Computed values

With r²SCAN, we obtain for Rb2K2Sr3CaSb4 (space group Fmm2) an average high-frequency dielectric constant of 5.415 and a mean long-wavelength refractive index of 2.327.
With GGA-PBEsol, we obtain for Ag2CaTe2 (space group P-3m1) (remark: doubtful) an average high-frequency dielectric constant of 10.10 and a mean long-wavelength refractive index of 3.178.
Calculations on Hg3BeS4 (space group I-42m) with HLE16 yield an average high-frequency dielectric constant of 6.258 and a mean long-wavelength refractive index of 2.502.
With SG4, we obtain for Ag3NaBr3I (space group P4/mmm) an average high-frequency dielectric constant of 5.816 and a mean long-wavelength refractive index of 2.412.
Calculations on ZnMg2SSeTe (space group C2) with GGA-PBEsol yield an average high-frequency dielectric constant of 5.751 and a mean long-wavelength refractive index of 2.398.
Calculations on SrBaFr2F6 (space group Fm-3m) with r²SCAN yield an average high-frequency dielectric constant of 2.257, a mean long-wavelength refractive index of 1.502 and a birefringence Δn (ne − no) of 0.000.
Calculations on SnCdO3 (space group Cmcm) with GGA-PBEsol (remark: doubtful) yield an average high-frequency dielectric constant of 5.658 and a mean long-wavelength refractive index of 2.379.
Calculations on AuSrBaP (space group F-43m) with EV93 (remark: doubtful) yield an average high-frequency dielectric constant of 15.80 and a mean long-wavelength refractive index of 3.975.
Calculations on Y2MgO4 (space group Fd-3m) with LDA yield an average high-frequency dielectric constant of 3.747, a mean long-wavelength refractive index of 1.936 and a birefringence Δn (ne − no) of 0.000.
Calculations on Bi2Ag2RbNaK2 (space group Pm) with r²SCAN (remark: doubtful) yield an average high-frequency dielectric constant of 8.200 and a mean long-wavelength refractive index of 2.864.
Calculations on K2RbCsI4 (space group P2/m) (at 4 GPa) with r2SCAN+D3(BJ)-ATM yield an average high-frequency dielectric constant of 3.078 and a mean long-wavelength refractive index of 1.754.
With GGA-PBEsol, we obtain for Sc2S3 (space group Fddd) (remark: doubtful) an average high-frequency dielectric constant of 8.550 and a mean long-wavelength refractive index of 2.924.